First-principles data

scalar-relativistic Hartree-Fock gives an isolated pair of neutral Co and Rh atoms (lowest electronic state found, relative to the separate atoms) (remark: not checked against measurements) an energy relative to the separated atoms at R = 0.3 Å of 7808.6 eV, an energy relative to the separated atoms at R = 0.35 Å of 5246.3 eV, an energy relative to the separated atoms at R = 0.4 Å of 3639.5 eV, an energy relative to the separated atoms at R = 0.45 Å of 2600.4 eV, an energy relative to the separated atoms at R = 0.5 Å of 1911.9 eV and an energy relative to the separated atoms at R = 0.6 Å of 1019.6 eV.

scalar-relativistic ωB97M-V gives a pair of neutral Cl and Fe atoms in vacuum (lowest electronic state found, relative to the separated-atom limit) (remark: not checked against measurements) an energy relative to the separated atoms at R = 1.8 Å of -2.481 eV.

scalar-relativistic MP2 predicts that a pair of neutral Fe and La atoms in vacuum (lowest electronic state found, relative to the separated-atom limit) (remark: not checked against measurements; less sure, as one determinant describes the pair poorly; far from CCSD(T), as second order isn't enough) has an energy relative to the separated atoms at R = 1.5 Å of 2.325 eV, an energy relative to the separated atoms at R = 1.6 Å of -2.702 eV and an energy relative to the separated atoms at R = 1.8 Å of -2.269 eV.

scalar-relativistic PBE0 predicts that a pair of neutral Pd and Re atoms in vacuum (lowest electronic state found, relative to the separated-atom limit) (remark: not checked against measurements) has an energy relative to the separated atoms at R = 0.9 Å of 402.1 eV and an energy relative to the separated atoms at R = 1 Å of 242.4 eV.

scalar-relativistic ωB97M-V gives a pair of neutral Li and Cl atoms in vacuum (lowest electronic state found, relative to the separated-atom limit) (remark: not checked against measurements) an energy relative to the separated atoms at R = 0.6 Å of 97.11 eV, an energy relative to the separated atoms at R = 0.7 Å of 61.32 eV, an energy relative to the separated atoms at R = 0.8 Å of 41.60 eV, an energy relative to the separated atoms at R = 0.9 Å of 29.05 eV, an energy relative to the separated atoms at R = 1 Å of 19.41 eV and an energy relative to the separated atoms at R = 1.1 Å of 11.86 eV.

scalar-relativistic r2SCAN predicts that a pair of neutral Br and I atoms in vacuum (lowest electronic state found, relative to the separated-atom limit) (remark: not checked against measurements) has an energy relative to the separated atoms at R = 1.3 Å of 70.01 eV, an energy relative to the separated atoms at R = 1.4 Å of 46.88 eV, an energy relative to the separated atoms at R = 1.5 Å of 30.76 eV, an energy relative to the separated atoms at R = 1.6 Å of 19.59 eV, an energy relative to the separated atoms at R = 1.8 Å of 6.702 eV and an energy relative to the separated atoms at R = 2 Å of 0.908 eV.

scalar-relativistic Hartree-Fock predicts that a pair of neutral He and Ca atoms in vacuum (lowest electronic state found, relative to the separated-atom limit) (remark: not checked against measurements) has an energy relative to the separated atoms at R = 3.25 Å of 0.139 eV, an energy relative to the separated atoms at R = 3.5 Å of 0.090 eV and an energy relative to the separated atoms at R = 3.75 Å of 0.058 eV.

scalar-relativistic Hartree-Fock gives a pair of neutral Ti and Nb atoms in vacuum (lowest electronic state found, relative to the separated-atom limit) (remark: not checked against measurements) an energy relative to the separated atoms at R = 0.6 Å of 886.9 eV, an energy relative to the separated atoms at R = 0.7 Å of 527.8 eV, an energy relative to the separated atoms at R = 0.8 Å of 311.3 eV, an energy relative to the separated atoms at R = 0.9 Å of 186.9 eV, an energy relative to the separated atoms at R = 1 Å of 116.7 eV and an energy relative to the separated atoms at R = 1.1 Å of 73.56 eV.

scalar-relativistic CCSD(T) predicts that a pair of neutral F and Sc atoms in vacuum (lowest electronic state found, relative to the separated-atom limit) (remark: not checked against measurements) has an energy relative to the separated atoms at R = 0.9 Å of 48.11 eV, an energy relative to the separated atoms at R = 1 Å of 28.57 eV, an energy relative to the separated atoms at R = 1.1 Å of 15.98 eV, an energy relative to the separated atoms at R = 1.2 Å of 7.435 eV, an energy relative to the separated atoms at R = 1.3 Å of 1.688 eV and an energy relative to the separated atoms at R = 1.4 Å of -2.005 eV.

scalar-relativistic LDA predicts that a pair of neutral Mo and I atoms in vacuum (lowest electronic state found, relative to the separated-atom limit) (remark: not checked against measurements) has an energy relative to the separated atoms at R = 0.35 Å of 8550.5 eV, an energy relative to the separated atoms at R = 0.4 Å of 5877.9 eV, an energy relative to the separated atoms at R = 0.45 Å of 4229.2 eV, an energy relative to the separated atoms at R = 0.5 Å of 3146.9 eV, an energy relative to the separated atoms at R = 0.6 Å of 1805.9 eV and an energy relative to the separated atoms at R = 0.7 Å of 1044.0 eV.

scalar-relativistic ωB97M-V gives a pair of neutral Al and Si atoms in vacuum (lowest electronic state found, relative to the separated-atom limit) (remark: not checked against measurements) an energy relative to the separated atoms at R = 0.4 Å of 884.1 eV, an energy relative to the separated atoms at R = 0.45 Å of 683.1 eV, an energy relative to the separated atoms at R = 0.5 Å of 529.3 eV, an energy relative to the separated atoms at R = 0.6 Å of 299.3 eV, an energy relative to the separated atoms at R = 0.7 Å of 176.7 eV and an energy relative to the separated atoms at R = 0.8 Å of 110.2 eV.

scalar-relativistic ωB97M-V gives a pair of neutral F and Mg atoms in vacuum (lowest electronic state found, relative to the separated-atom limit) (remark: not checked against measurements) an energy relative to the separated atoms at R = 0.4 Å of 540.9 eV, an energy relative to the separated atoms at R = 0.45 Å of 388.6 eV, an energy relative to the separated atoms at R = 0.5 Å of 286.0 eV, an energy relative to the separated atoms at R = 0.6 Å of 166.5 eV, an energy relative to the separated atoms at R = 0.7 Å of 106.8 eV and an energy relative to the separated atoms at R = 0.8 Å of 73.14 eV.

scalar-relativistic ωB97M-V predicts that a pair of neutral W and Au atoms in vacuum (lowest electronic state found, relative to the separated-atom limit) (remark: not checked against measurements; lacks spin-orbit coupling, which matters here) has an energy relative to the separated atoms at R = 1.1 Å of 192.9 eV, an energy relative to the separated atoms at R = 1.2 Å of 121.0 eV, an energy relative to the separated atoms at R = 1.3 Å of 76.66 eV, an energy relative to the separated atoms at R = 1.4 Å of 48.81 eV, an energy relative to the separated atoms at R = 1.5 Å of 30.98 eV and an energy relative to the separated atoms at R = 1.6 Å of 19.43 eV.

scalar-relativistic r2SCAN gives a pair of neutral Sn and Hf atoms in vacuum (lowest electronic state found, relative to the separated-atom limit) (remark: not checked against measurements; lacks spin-orbit coupling, which matters here) an energy relative to the separated atoms at R = 1.1 Å of 176.6 eV, an energy relative to the separated atoms at R = 1.2 Å of 116.7 eV, an energy relative to the separated atoms at R = 1.3 Å of 77.25 eV, an energy relative to the separated atoms at R = 1.4 Å of 51.05 eV, an energy relative to the separated atoms at R = 1.5 Å of 33.68 eV and an energy relative to the separated atoms at R = 1.6 Å of 22.00 eV.

scalar-relativistic Hartree-Fock gives an isolated pair of neutral Zr and Ba atoms (lowest electronic state found, relative to the separate atoms) (remark: not checked against measurements) an energy relative to the separated atoms at R = 0.8 Å of 651.1 eV, an energy relative to the separated atoms at R = 0.9 Å of 423.4 eV, an energy relative to the separated atoms at R = 1 Å of 285.9 eV, an energy relative to the separated atoms at R = 1.1 Å of 196.1 eV, an energy relative to the separated atoms at R = 1.2 Å of 135.3 eV and an energy relative to the separated atoms at R = 1.3 Å of 93.76 eV.

scalar-relativistic CCSD(T) gives a pair of neutral K and Fe atoms in vacuum (lowest electronic state found, relative to the separated-atom limit) (remark: not checked against measurements) an energy relative to the separated atoms at R = 1.1 Å of 44.21 eV, an energy relative to the separated atoms at R = 1.2 Å of 29.03 eV, an energy relative to the separated atoms at R = 1.3 Å of 19.15 eV, an energy relative to the separated atoms at R = 1.4 Å of 12.95 eV, an energy relative to the separated atoms at R = 1.5 Å of 8.944 eV and an energy relative to the separated atoms at R = 1.6 Å of 6.257 eV.

scalar-relativistic Hartree-Fock predicts that a pair of neutral Ti and Mo atoms in vacuum (lowest electronic state found, relative to the separated-atom limit) (remark: not checked against measurements) has an energy relative to the separated atoms at R = 1.2 Å of 43.65 eV, an energy relative to the separated atoms at R = 1.3 Å of 28.06 eV, an energy relative to the separated atoms at R = 1.4 Å of 18.18 eV, an energy relative to the separated atoms at R = 1.5 Å of 12.40 eV, an energy relative to the separated atoms at R = 1.6 Å of 8.764 eV and an energy relative to the separated atoms at R = 1.8 Å of 5.205 eV.

scalar-relativistic ωB97M-V gives a pair of neutral Fe and W atoms in vacuum (lowest electronic state found, relative to the separated-atom limit) (remark: not checked against measurements) an energy relative to the separated atoms at R = 0.3 Å of 10525.5 eV, an energy relative to the separated atoms at R = 0.35 Å of 6973.6 eV, an energy relative to the separated atoms at R = 0.4 Å of 4710.8 eV, an energy relative to the separated atoms at R = 0.45 Å of 3274.3 eV, an energy relative to the separated atoms at R = 0.5 Å of 2340.7 eV and an energy relative to the separated atoms at R = 0.6 Å of 1259.5 eV.

scalar-relativistic r2SCAN predicts that a pair of neutral Co and Ru atoms in vacuum (lowest electronic state found, relative to the separated-atom limit) (remark: not checked against measurements) has an energy relative to the separated atoms at R = 0.3 Å of 7663.3 eV, an energy relative to the separated atoms at R = 0.35 Å of 5142.6 eV, an energy relative to the separated atoms at R = 0.4 Å of 3570.4 eV, an energy relative to the separated atoms at R = 0.45 Å of 2545.2 eV, an energy relative to the separated atoms at R = 0.5 Å of 1865.8 eV and an energy relative to the separated atoms at R = 0.6 Å of 1007.7 eV.

scalar-relativistic PBE0 predicts that an isolated pair of neutral Ar and Lu atoms (lowest electronic state found, relative to the separate atoms) (remark: not checked against measurements) has an energy relative to the separated atoms at R = 0.3 Å of 7445.7 eV, an energy relative to the separated atoms at R = 0.35 Å of 4965.6 eV, an energy relative to the separated atoms at R = 0.4 Å of 3432.8 eV, an energy relative to the separated atoms at R = 0.45 Å of 2413.2 eV, an energy relative to the separated atoms at R = 0.5 Å of 1722.3 eV and an energy relative to the separated atoms at R = 0.6 Å of 937.3 eV.

scalar-relativistic MP2 gives a pair of neutral Co and Zn atoms in vacuum (lowest electronic state found, relative to the separated-atom limit) (remark: not checked against measurements) an energy relative to the separated atoms at R = 2.2 Å of -0.213 eV.

scalar-relativistic MP2 predicts that a pair of neutral Al and P atoms in vacuum (lowest electronic state found, relative to the separated-atom limit) (remark: not checked against measurements) has an energy relative to the separated atoms at R = 0.9 Å of 75.55 eV, an energy relative to the separated atoms at R = 1 Å of 51.23 eV, an energy relative to the separated atoms at R = 1.1 Å of 35.19 eV, an energy relative to the separated atoms at R = 1.2 Å of 23.92 eV, an energy relative to the separated atoms at R = 1.3 Å of 15.70 eV and an energy relative to the separated atoms at R = 1.4 Å of 9.686 eV.

scalar-relativistic PBE0 predicts that a pair of neutral Pd and Hf atoms in vacuum (lowest electronic state found, relative to the separated-atom limit) (remark: not checked against measurements) has an energy relative to the separated atoms at R = 0.35 Å of 10943.5 eV, an energy relative to the separated atoms at R = 0.4 Å of 7475.1 eV, an energy relative to the separated atoms at R = 0.45 Å of 5184.8 eV, an energy relative to the separated atoms at R = 0.5 Å of 3640.0 eV, an energy relative to the separated atoms at R = 0.6 Å of 1935.7 eV and an energy relative to the separated atoms at R = 0.7 Å of 1098.3 eV.

scalar-relativistic PBE0 predicts that an isolated pair of neutral Ca and Cr atoms (lowest electronic state found, relative to the separate atoms) (remark: not checked against measurements) has an energy relative to the separated atoms at R = 0.2 Å of 9151.0 eV, an energy relative to the separated atoms at R = 0.25 Å of 5726.1 eV, an energy relative to the separated atoms at R = 0.3 Å of 3738.4 eV, an energy relative to the separated atoms at R = 0.35 Å of 2514.0 eV, an energy relative to the separated atoms at R = 0.4 Å of 1747.2 eV and an energy relative to the separated atoms at R = 0.45 Å of 1258.7 eV.

scalar-relativistic LDA predicts that a pair of neutral Ru and Tl atoms in vacuum (lowest electronic state found, relative to the separated-atom limit) (remark: not checked against measurements; lacks spin-orbit coupling, which matters here) has an energy relative to the separated atoms at R = 1.8 Å of 6.425 eV, an energy relative to the separated atoms at R = 2 Å of 0.519 eV, an energy relative to the separated atoms at R = 2.2 Å of -1.826 eV and an energy relative to the separated atoms at R = 2.4 Å of -2.681 eV.

scalar-relativistic Hartree-Fock gives a pair of neutral As and Nb atoms in vacuum (lowest electronic state found, relative to the separated-atom limit) (remark: not checked against measurements) an energy relative to the separated atoms at R = 1.3 Å of 47.68 eV, an energy relative to the separated atoms at R = 1.4 Å of 31.33 eV, an energy relative to the separated atoms at R = 1.5 Å of 20.63 eV, an energy relative to the separated atoms at R = 1.6 Å of 13.53 eV, an energy relative to the separated atoms at R = 1.8 Å of 5.209 eV and an energy relative to the separated atoms at R = 2 Å of 1.533 eV.

scalar-relativistic CCSD(T) predicts that an isolated pair of neutral Be and N atoms (lowest electronic state found, relative to the separate atoms) (remark: not checked against measurements) has an energy relative to the separated atoms at R = 0.25 Å of 471.4 eV, an energy relative to the separated atoms at R = 0.3 Å of 312.7 eV, an energy relative to the separated atoms at R = 0.35 Å of 215.8 eV, an energy relative to the separated atoms at R = 0.4 Å of 154.7 eV, an energy relative to the separated atoms at R = 0.45 Å of 114.8 eV and an energy relative to the separated atoms at R = 0.5 Å of 87.83 eV.

scalar-relativistic CCSD(T) gives a pair of neutral Cd and Tl atoms in vacuum (lowest electronic state found, relative to the separated-atom limit) (remark: not checked against measurements; lacks spin-orbit coupling, which matters here) an energy relative to the separated atoms at R = 2 Å of 4.997 eV, an energy relative to the separated atoms at R = 2.2 Å of 2.034 eV, an energy relative to the separated atoms at R = 2.4 Å of 0.710 eV, an energy relative to the separated atoms at R = 2.6 Å of 0.128 eV and an energy relative to the separated atoms at R = 2.8 Å of -0.111 eV.

scalar-relativistic MP2 predicts that a pair of neutral Be and Ba atoms in vacuum (lowest electronic state found, relative to the separated-atom limit) (remark: not checked against measurements; less sure, as one determinant describes the pair poorly) has an energy relative to the separated atoms at R = 0.5 Å of 519.1 eV, an energy relative to the separated atoms at R = 1.3 Å of 20.74 eV, an energy relative to the separated atoms at R = 1.4 Å of 14.77 eV, an energy relative to the separated atoms at R = 1.5 Å of 10.73 eV, an energy relative to the separated atoms at R = 1.6 Å of 7.996 eV and an energy relative to the separated atoms at R = 1.8 Å of 4.826 eV.

scalar-relativistic PBE0 predicts that a pair of neutral O and Ag atoms in vacuum (lowest electronic state found, relative to the separated-atom limit) (remark: not checked against measurements) has an energy relative to the separated atoms at R = 1.8 Å of -1.609 eV.

scalar-relativistic Hartree-Fock predicts that an isolated pair of neutral Ge and Sb atoms (lowest electronic state found, relative to the separate atoms) (remark: not checked against measurements) has an energy relative to the separated atoms at R = 2.2 Å of 0.095 eV.

scalar-relativistic r2SCAN gives a pair of neutral He and La atoms in vacuum (lowest electronic state found, relative to the separated-atom limit) (remark: not checked against measurements; r2SCAN's free La atom has a configuration that isn't the lowest in CCSD(T)) an energy relative to the separated atoms at R = 2 Å of 0.667 eV, an energy relative to the separated atoms at R = 2.2 Å of 0.340 eV, an energy relative to the separated atoms at R = 2.4 Å of 0.205 eV, an energy relative to the separated atoms at R = 2.6 Å of 0.136 eV, an energy relative to the separated atoms at R = 2.8 Å of 0.101 eV and an energy relative to the separated atoms at R = 3 Å of 0.078 eV.